Calculated properties

Experimentally, CuPt (R-3m) has a = 2.7, c = 12.9 Å (L1_1 (rhombohedral, ordered)). Experimentally, CuPt (hongshiite, R-3m) has a density of 15.63 g/cm³.
Q: What does DFT-PBE give for L11 CuPt (R-3m)?
A: The lattice constant a is 2.744 Å, the lattice constant c is 12.93 Å, the density is 15.28 g/cm³, the mean distance to the nearest neighbour is 2.675 Å and the shortest distance between two atoms is 2.675 Å.